| Compound | Symmetry | Functional | Remark | Net moment [μB per atom] | measured |
|---|---|---|---|---|---|
| KIn2F7 | Cmmm | r2SCAN | - | 0.00 | - |
| tetragonal Ti-Cd-Ga compound Ti4Cd9Ga3 | P4/mmm | r2SCAN+rVV10 | the magnetic order is undecided | 0.00 | - |
| trigonal lithium scandium phosphide (Li3ScP2) | P-3m1 | r2SCAN | - | 0.00 | - |
| tetragonal cobalt boride (Co2B) | I4/mcm | r2SCAN+rVV10 | - | 0.89 | saturation moment per atom 0.507 μB (Al2Cu type, bulk magnetic measurements) |
| hexagonal calcium rhodium mercury hydride (CaRhHgH) | P-6m2 | r2SCAN | - | 0.00 | - |
| orthorhombic thorium telluride (ThTe2) | Pnma | r2SCAN+rVV10 | - | 0.00 | - |
| rhombohedral lithium magnesium nitride (Li5Mg2N3) | R-3m | r2SCAN | - | 0.00 | - |
| cubic lead phosphide (PbP) | Fm-3m | r2SCAN | - | 0.00 | - |
| monoclinic silver magnesium hafnium sulfide (Ag2MgHfS4) | P2/m | r2SCAN+rVV10 | - | 0.00 | - |
| RbSbCl6 | C2/c | r2SCAN+rVV10 | - | 0.00 | - |
| antifluorite K2PtCl6 | Fm-3m | r2SCAN | - | 0.00 | - |
| triclinic Ba5CaC12O12N12 | P-1 | r2SCAN+rVV10 | - | 0.00 | - |
| orthorhombic lithium protactinium sulfide (LiPa3S8) | Amm2 | r2SCAN+rVV10 | - | 0.00 | - |
| tetragonal lithium gallium silicide (Li3Ga5Si2) | P-4m2 | r2SCAN | - | 0.00 | - |
| tetragonal NH4InBr2 | P-42m | r2SCAN+rVV10 | - | 0.00 | - |
| K2MoCl6 | I4/mmm | r2SCAN+rVV10 | - | 0.00 | - |